Q: What does r2SCAN+rVV10//rev-vdW-DF2 give for the surface dissociation step AlI2* + * → AlI* + I* on Al/Ir-terminated IrAl(110) (remark: this method puts whole depositions too far uphill)?
A: The reaction energy at infinite separation of the adsorbed species is -0.61 eV.

Q: What does HSE06-D3(BJ)//r2SCAN+rVV10 give for the reaction [CH3O3S]* + HfCp(NMe2)3 → NMe2* + [CH3O3S]Hf(C5H5)(NMe2)2 (HfCp(NMe2)3 = (cyclopentadienyl)tris(dimethylamido)hafnium) at a full inhibitor layer of methanesulfonic acid (bound by MeSO3H + NH2* → CH3SO3* + NH3; 3.4 per nm²), less one molecule per cell, on amorphous Si3N4 with 4.3 NH2 and 4.3 NH per nm² (1.16 nm² cell) (remark: not checked against measurements; its edge-sharing tetrahedra may be unusually reactive; one patch of a glass that a learned potential made; the slab has a lower form)?
A: The final-state energy with products adsorbed, relative to reactants at infinite separation is -1.09 eV and the E(separated products) − E(separated reactants) is -0.36 eV.

Q: What does B2GP-PLYP-D3(BJ)//ωB97X-D3(BJ) give for the gas-phase ion-pair formation e⁻ + C5Me5 → C10H14⁺ (SMILES C=C1C(C)=C(C)C(C)=C1C) + H⁻ + e⁻ (parent molecule: pentamethylcyclopentadienyl radical) (remark: not checked against measurements)?
A: The 0 K thermochemical limit for the reaction is 8.65 eV.

Task: estimate the harmonic transition-state theory on r2SCAN+rVV10//rev-vdW-DF2 result for the reaction SiH2Cl* → SiH2* + Cl* on Si-terminated ZrSi2(021) (axes c < a < b) (remark: the same calculation in rev-vdW-DF2 missed its lab check on barriers; the barrier may be too low, as DFT didn't follow the whole path).
Answer: 200 °C forward rate constant, log10(k/s⁻¹) 8.6, 300 °C forward rate constant, log10(k/s⁻¹) 9.2, 400 °C forward rate constant, log10(k/s⁻¹) 9.6 and log10(k_rev/s⁻¹) at 300 °C, per site at unit coverages 3.4

Task: estimate the r2SCAN+rVV10 result for tetrakis(dimethylamido)hafnium adsorbed on a full inhibitor layer of chlorotrimethylsilane (bound by SiMe3Cl + H* → SiC3H9* + HCl; 2.5 per nm²) on amorphous HfO2 with 6.7 OH/nm² (simulation cell cross-section 1.19 nm²) (remark: not checked against measurements; one patch of a glass that a learned potential made).
Answer: molecular adsorption energy (negative if bound) -0.91 eV

Task: estimate the RPBE on rescaled r2SCAN geometries result for the Ti-Ti pair (Ti on Ir's site) in Ir (space group Fm-3m) (108-atom host supercell) (remark: the same calculation in r2SCAN missed its lab check on indium's pairs in Cu and Ag; the interaction reaches far, so further shells and periodic images may matter).
Answer: binding energy of the lowest-energy configuration found (positive = attractive) -0.065 eV

Q: What does rev-vdW-DF2 give for Al(acac) adsorbed on Rh(211) (acac: acetylacetonate)?
A: The net Bader charge of the adsorbate is 0.85 e, the Δφ on adsorption at 1.07 nm² per adsorbate is -0.79 eV and the top harmonic vibrational frequency of the adsorbed species is 3063 cm⁻¹.

Q: What does optB88-vdW//r2SCAN+rVV10 give for the reaction [C2H3O2]* + Hf(NMe2)4 → NMe2* + [C2H3O2]Hf(NMe2)3* (Hf(NMe2)4 = tetrakis(dimethylamido)hafnium) at a full inhibitor layer of acetic acid (bound by AcOH → C2H3O2* + ½ H2; 6.7 per nm²), less one molecule per cell, on bare Cu(111) (1.48 nm² cell) (remark: not checked against measurements)?
A: The final-state energy with products adsorbed, relative to reactants at infinite separation is -0.93 eV.